DFT results

ωB97M-V//ωB97X-D3(BJ) run on gas-phase dissociative ionization e⁻ + AsH2(OiPr) → AsH2⁺ + OiPr + 2 e⁻ (remark: not checked against measurements) finished: thermochemical threshold energy at 0 K = 12.13 eV
B2GP-PLYP-D3(BJ)//ωB97X-D3(BJ) run on reaction GeH(NH2)2(g) + e⁻ → GeH(NH2)⁺(g) + NH2(g) + 2e⁻ (remark: not checked against measurements) finished: thermochemical threshold energy at 0 K = 10.50 eV